DFT results

Compound	Symmetry	Method	Result
Nb₈CuNi₃Ga₁₂	R3̄m, rhombohedral	PET-OMat-S (machine-learned potential)	ΔEf -0.36 eV atom⁻¹
Ni6CuAgIn4	I4/mmm	HSE06	volume 14.3 Å^3/atom